First-principles data

At the DFT (r2SCAN) level, the (110) facet of scandium gallium telluride Sc2GaTe [Cmcm] (film thickness 8.0 Å) shows a mean distance to the nearest neighbour of 2.777 Å, a distance between the film's outermost nuclei of 7.096 Å and a shortest distance between two atoms of 2.662 Å. According to DFT (r2SCAN), the (100) facet of ordered InAs0.2Sb0.8 [I-4] (film thickness 5.1 Å) has a mean distance to the nearest neighbour of 2.855 Å, a distance between the film's outermost nuclei of 4.390 Å and a shortest distance between two atoms of 2.770 Å. At the hybrid DFT (HSE06) level, the (010) facet of In2Ga3P2Sb3 [Cm] (film thickness 4.2 Å) shows a mean distance to the nearest neighbour of 2.448 Å, a distance between the film's outermost nuclei of 3.375 Å and a shortest distance between two atoms of 2.296 Å. At the DFT (PBEsol) level, the (311) facet of Cr-Rh compound CrRh3 [Pm-3m] (film thickness 6.8 Å) shows a mean distance to the nearest neighbour of 2.502 Å, a distance between the film's outermost nuclei of 5.393 Å and a shortest distance between two atoms of 2.395 Å. At the DFT (r2SCAN) level, the (001) facet of Nb-Mo-Co compound Nb6Mo5Co [Immm] (film thickness 6.7 Å) shows a mean distance to the nearest neighbour of 2.717 Å, a distance between the film's outermost nuclei of 4.469 Å and a shortest distance between two atoms of 2.693 Å. At the hybrid DFT (HSE06) level, the (100) facet of calcium magnesium germanide CaMgGe [Pnma] (film thickness 18.5 Å) shows a mean distance to the nearest neighbour of 2.863 Å, a distance between the film's outermost nuclei of 17.98 Å and a shortest distance between two atoms of 2.691 Å. According to DFT (r2SCAN), the (11-20) facet of vanadium boride VB3 [R-3m] (film thickness 5.8 Å) has a mean distance to the nearest neighbour of 1.811 Å, a distance between the film's outermost nuclei of 4.515 Å and a shortest distance between two atoms of 1.648 Å. According to hybrid DFT (HSE06), the (010) facet of PbCd3Se2Te2 [Amm2] (film thickness 5.0 Å) has a mean distance to the nearest neighbour of 2.765 Å, a distance between the film's outermost nuclei of 4.410 Å and a shortest distance between two atoms of 2.614 Å. At the DFT (r2SCAN) level, the (100) facet of ordered Ta0.5Nb0.5C [P4/nmm] (film thickness 7.9 Å) shows a mean distance to the nearest neighbour of 2.141 Å, a distance between the film's outermost nuclei of 6.343 Å and a shortest distance between two atoms of 2.084 Å. According to DFT (PBEsol), the (110) facet of CaPSe3 [P2_1/c] (film thickness 9.0 Å) has a mean distance to the nearest neighbour of 2.353 Å, a distance between the film's outermost nuclei of 9.335 Å and a shortest distance between two atoms of 2.144 Å. At the DFT (r2SCAN) level, the (100) surface of In3BiTe4 [I4/mmm] (15.6 Å film) shows a mean distance to the nearest neighbour of 3.079 Å, a distance between the film's outermost nuclei of 12.94 Å and a shortest distance between two atoms of 2.986 Å. At the r2SCAN+D3(BJ) level, an ultrathin sheet of VSCl [C2/m] (layer count 1) shows a mean distance to the nearest neighbour of 2.352 Å, a height between the outermost atoms of 2.922 Å, a lattice constant a of 3.465 Å and a lattice constant b of 5.885 Å. According to hybrid DFT (HSE06), the (010) facet of Rb2In2As2O [C2/m] (film thickness 8.6 Å) has a mean distance to the nearest neighbour of 2.462 Å, a distance between the film's outermost nuclei of 6.733 Å and a shortest distance between two atoms of 2.023 Å. At the DFT (PBEsol) level, the (100) surface of Pu2Ni2Sn [P4/mbm] (7.0 Å film) (remark: not the ground state) shows a mean distance to the nearest neighbour of 2.576 Å, a distance between the film's outermost nuclei of 5.714 Å and a shortest distance between two atoms of 2.387 Å. At the DFT (r2SCAN) level, the (100) facet of lanthanum copper aluminum silicide LaCuAlSi2 [I-4m2] (film thickness 6.1 Å) shows a mean distance to the nearest neighbour of 2.588 Å, a distance between the film's outermost nuclei of 4.646 Å and a shortest distance between two atoms of 2.412 Å. According to DFT (r2SCAN), the (10-11) facet of calcium zinc antimonide CaZn2Sb2 [P-3m1] (film thickness 13.6 Å) has a mean distance to the nearest neighbour of 2.750 Å, a distance between the film's outermost nuclei of 11.02 Å and a shortest distance between two atoms of 2.583 Å. According to r2SCAN+D3(BJ), an ultrathin sheet of Hf3S2SeTe3 [R3] (2 layers thick) has a mean distance to the nearest neighbour of 2.667 Å, a height between the outermost atoms of 9.775 Å and a mean spacing of the layers of 6.452 Å. At the DFT (r2SCAN) level, the (010) surface of Ag2SbTe2Se [Cmc21] (10.8 Å film) shows a mean distance to the nearest neighbour of 2.684 Å, a distance between the film's outermost nuclei of 8.814 Å and a shortest distance between two atoms of 2.557 Å. At the hybrid DFT (HSE06) level, the (100) facet of sodium gold oxide Na3AuO2 [P4_2/mnm] (film thickness 4.8 Å) shows a mean distance to the nearest neighbour of 2.121 Å, a distance between the film's outermost nuclei of 4.828 Å and a shortest distance between two atoms of 1.973 Å. According to DFT (r2SCAN), the (100) facet of zirconium arsenide Zr3As2 [Pnma] (film thickness 10.5 Å) has a mean distance to the nearest neighbour of 2.703 Å, a distance between the film's outermost nuclei of 9.385 Å and a shortest distance between two atoms of 2.655 Å. At the DFT (r2SCAN) level, the (100) surface of Ag8Sb [I4/mmm] (8.7 Å film) shows a mean distance to the nearest neighbour of 2.817 Å, a distance between the film's outermost nuclei of 7.113 Å and a shortest distance between two atoms of 2.780 Å. According to DFT (r2SCAN), the (10-10) facet of Sr-Mg-Ni-In compound Sr2MgNiIn6 [P-3m1] (film thickness 17.9 Å) has a mean distance to the nearest neighbour of 2.771 Å, a distance between the film's outermost nuclei of 16.52 Å and a shortest distance between two atoms of 2.477 Å. At the HSE06+D3 level, a sheet of RhSbSe4 [C2/m] (4 layers) shows a mean distance to the nearest neighbour of 2.504 Å, a height between the outermost atoms of 20.72 Å and a mean spacing of the layers of 5.913 Å. At the hybrid DFT (HSE06) level, the (11-20) facet of indium gallium aluminum antimonide InGaAl3Sb5 [R3m] (film thickness 8.8 Å) shows a mean distance to the nearest neighbour of 2.669 Å, a distance between the film's outermost nuclei of 7.687 Å and a shortest distance between two atoms of 2.642 Å.